Ga<sub>2</sub>IrRh (space group Fm-3m) by DFT-r2SCAN => density 13.16 g cm⁻³, decomposition energy (negative if stable) -4 meV/atom, cohesive energy of the solid 5.15 eV atom⁻¹, total density of states (TDOS) at E<sub>F</sub> 0.39 per eV per atom
K2Zn(CO3)2 (space group R-3m) by r2SCAN+rVV10 => density 3.39 g cm⁻³, cohesive energy of the solid 5.07 eV atom⁻¹
Mn<sub>4</sub>H<sub>9</sub> (space group R-3m) by DFT-r2SCAN => density 4.67 g cm⁻³, cohesive energy of the solid 2.53 eV atom⁻¹, total density of states (TDOS) at E<sub>F</sub> 0.109 per eV per atom
HgCs<sub>2</sub>GeTe<sub>4</sub> (space group I-42m) by r2SCAN+rVV10 => density 5.76 g cm⁻³, decomposition energy (negative if stable) -3 meV/atom, cohesive energy of the solid 2.71 eV atom⁻¹
Ba2CoO3 (space group C2/c) by r2SCAN+U => density 5.57 g cm⁻³
half-Heusler MgLiP by DFT-r2SCAN => density 1.93 g cm⁻³, decomposition energy (negative if stable) -90 meV/atom, cohesive energy of the solid 3.13 eV atom⁻¹
CoFe<sub>3</sub>Zr<sub>2</sub> (space group R-3m) by DFT-r2SCAN => density 7.66 g cm⁻³, decomposition energy (negative if stable) 24 meV/atom, cohesive energy of the solid 5.22 eV atom⁻¹, total density of states (TDOS) at E<sub>F</sub> 0.70 per eV per atom
SrLi<sub>2</sub>I<sub>4</sub> (space group I-42m) by r2SCAN+rVV10 => density 4.25 g cm⁻³, cohesive energy of the solid 3.09 eV atom⁻¹